First-principles data

* Na2GeS3 in P21/c: DFT (r2SCAN) cell volume per atom 23.4 A^3/atom
* CuGa3La4 in No. 123: DFT (r2SCAN) cell volume per atom 26.2 A^3/atom
* CsInNpBr6 in P312: r²SCAN+U cell volume per atom 45.7 A^3/atom
* Li5S8Zr3 in No. 166: DFT (r2SCAN) cell volume per atom 17.8 A^3/atom